At the vdW-DF2 level, acetic acid adsorbed on Ir(111), with a quarter layer of O in fcc hollows (2×2) (molecular adsorption, coverage 0.98 nm⁻²) (remark: not checked against measurements; at best metastable, as a reacted form is lower in r2SCAN+rVV10) shows an adsorption energy (negative if bound) of -0.75 eV.

At the r2SCAN+rVV10//rev-vdW-DF2 level, MoOCl₄_ads on molybdenum (321) (remark: the same calculation in rev-vdW-DF2 missed its lab check) shows an adsorption energy E_ads (negative = bound) of -7.59 eV and a formation energy taking Mo(s), HCl(g), H₂O(g) and H₂(g) as the reference states of -8.28 eV.

At the vdW-DF2 level, SF₆/O-terminated TiN(111), the O filling every site of the would-be next N layer (molecular adsorption, coverage 1.08 nm⁻²) (remark: not checked against measurements; an idealized termination; at best metastable, as a reacted form is lower in r2SCAN+rVV10) shows an adsorption energy (negative if bound) of -0.23 eV.

At the RPBE-D3//r2SCAN+rVV10 level, adsorbed PF₅ on alpha-cristobalite SiO₂(101), 4.9 single SiOH/nm² (molecular adsorption, coverage 0.61 nm⁻²) (remark: the same calculation in r2SCAN+rVV10 missed its lab check; at best metastable, as a reacted form is lower in r2SCAN+rVV10) shows an adsorption energy (negative if bound) of -0.27 eV.

At the RPBE-D3//r2SCAN+rVV10 level, CHF3 adsorbed on hydroxylated hexagonal La2O3(0001), with 10.0 OH per nm² (coverage 0.83 per nm², intact) (remark: not checked against measurements; one of several forms of this termination; the surface is metastable, as it has a lower form) shows an adsorption energy (negative if bound) of -0.32 eV.

According to RPA@PBEsol//r2SCAN+rVV10, hydroxylated monoclinic HfO₂(1̄11) with 2.3 terminal OH, 2.3 bridging OH and 2.3 H₂O per nm², with SiH₄ adsorbed (molecular adsorption, coverage 0.76 nm⁻²) (remark: not checked against measurements) has an adsorption energy (negative if bound) of -0.24 eV.

According to optB88-vdW//rev-vdW-DF2, SiCl₂/ScSi(010) (Sc/Si-terminated, axis convention c < a < b) (remark: the same calculation in rev-vdW-DF2 missed its lab check) has an adsorption energy E_ads (negative = bound) of -3.29 eV and a formation energy (gas-phase references: HCl, SiH₄, H₂) of -3.54 eV.

According to RPBE-D3//r2SCAN+rVV10, atomic H adsorbed on Ge(110), with one H on each top Ge atom (θ = 0.74 nm⁻²) (remark: not checked against measurements; at best metastable, as a reacted form is lower in r2SCAN+rVV10; a bond of the surface opens) has an adsorption energy (negative if bound) of -1.11 eV and an E_ad referenced to 0.5 H₂ of 1.18 eV.

At the RPBE-D3//r2SCAN+rVV10 level, H2 adsorbed on fluorinated bixbyite In2O3(111), with 10.1 F per nm² (coverage 0.56 per nm², intact) (remark: not checked against measurements; one of several forms of this termination) shows an adsorption energy (negative if bound) of -0.08 eV.

According to rev-vdW-DF2, HfCp2Me2 adsorbed on Co(0001), with a full layer of H in fcc hollows (molecular adsorption, coverage 1.19 nm⁻²) (remark: not checked against measurements) has an adsorption energy (negative if bound) of -0.63 eV.

At the rev-vdW-DF2 level, H2 adsorbed on Ru(10-15) (remark: this method missed its lab check) shows an adsorption energy E_ads (negative = bound) of -0.61 eV.

At the HSE06-D3//r2SCAN+rVV10 level, MeSO3H adsorbed on Si(100)-(2×1), with one OH and one H on each dimer, and every OH on the same side of the row (coverage 0.85 per nm², intact) (remark: not checked against measurements; at best metastable, as a reacted form is lower in r2SCAN+rVV10) shows an adsorption energy (negative if bound) of -0.95 eV.

According to optB88-vdW//rev-vdW-DF2, SiH3OC(CH3)(CHC(CH3)(O)) adsorbed on Ni(111) (remark: the same calculation in rev-vdW-DF2 missed its lab check; a lower, chelated state may have been missed; some starts fell apart, so it may be short-lived) has an adsorption energy E_ads (negative = bound) of -0.94 eV and a ΔE_f [CH₄(g)/H₂O(g)/SiH₄(g)/H₂(g) reference] of 4.06 eV.

According to RPBE-D3//r2SCAN+rVV10, MeNCH2 adsorbed on hydroxylated α-Al2O3(0001), with 15.3 bridging OH per nm² (molecular adsorption, coverage 0.73 nm⁻²) (remark: not checked against measurements) has an adsorption energy (negative if bound) of -0.50 eV.

At the HSE06-D3//r2SCAN+rVV10 level, MeSH adsorbed on bare monoclinic WO3(001) (coverage 0.92 per nm², intact) (remark: not checked against measurements) shows an adsorption energy (negative if bound) of -1.08 eV.

At the RPA+rSE@PBEsol//r2SCAN+rVV10 level, HCl adsorbed on fluorinated wurtzite ZnO(10-10), with 11.9 F per nm² (coverage 0.75 per nm², intact) (remark: not checked against measurements; probably bound too strongly, as single excitations are large; the surface is metastable, as it has a lower form; at best metastable, as a reacted form is lower in r2SCAN+rVV10) shows an adsorption energy (negative if bound) of -0.38 eV.

At the rev-vdW-DF2 level, trifluoroacetylacetone (enol) adsorbed on bare Cu(111) (coverage 1.14 per nm², intact) (remark: the same calculation in r2SCAN+rVV10 missed its lab check) shows an adsorption energy (negative if bound) of -0.54 eV.

At the HSE06-D3//r2SCAN+rVV10 level, MeSH adsorbed on bare α-MoO3(010) (molecular adsorption, coverage 0.77 nm⁻²) (remark: not checked against measurements; the gap nearly closes, so it's sensitive to the cell and method) shows an adsorption energy (negative if bound) of -0.32 eV.

According to optB88-vdW//rev-vdW-DF2, H₂ adsorbed on the Si-precovered (2.6 nm⁻²), Ni/Si-terminated (111) surface of NiSi (1.16 nm² of surface per periodic cell) (remark: the same calculation in rev-vdW-DF2 missed its lab check on clean surfaces) has an adsorption energy E_ads (negative = bound) of -0.08 eV and a change in adsorption energy relative to the clean surface (positive = weaker binding) of 0.01 eV.

According to ωB97M-V//r2SCAN+rVV10, Ta(NMe2)5 adsorbed on β-Si3N4(0001) with 6.0 NH2 and 6.0 NH per nm² (molecular adsorption, coverage 0.67 nm⁻²) (remark: not checked against measurements) has an adsorption energy (negative if bound) of -0.80 eV.

According to optB88-vdW//rev-vdW-DF2, Al(CH₂CHCH₂)(N(CH₃)₂)2 adsorbed on the (110) surface of IrAl terminated by both Al and Ir (remark: the same calculation in rev-vdW-DF2 missed its lab check) has an adsorption energy E_ads (negative = bound) of -3.68 eV and a formation energy taking Al(s), CH₄(g), NH₃(g) and H₂(g) as the reference states of 2.66 eV.

At the rev-vdW-DF2 level, Co/Si-terminated CoSi(100) with adsorbed SiH₃N(CH₃)₂ (remark: this method missed its lab check; some starts fell apart, so it may be short-lived) shows an adsorption energy E_ads (negative = bound) of -2.05 eV and a ΔE_f [CH₄(g)/NH₃(g)/SiH₄(g)/H₂(g) reference] of -0.43 eV.

At the r2SCAN+rVV10//rev-vdW-DF2 level, CH3C(CH3)O adsorbed on Al-terminated Al3Ti(110) (remark: the same calculation in rev-vdW-DF2 missed its lab check) shows an adsorption energy E_ads (negative = bound) of -1.22 eV and a formation energy (gas-phase references: CH₄, H₂O, H₂) of 2.01 eV.

According to r2SCAN+rVV10, hexafluorobutadiene adsorbed on 4H-SiC(0001), with one OH on each top Si atom (molecular adsorption, coverage 1.02 nm⁻²) (remark: not checked against measurements; an idealized termination) has an adsorption energy (negative if bound) of -0.51 eV.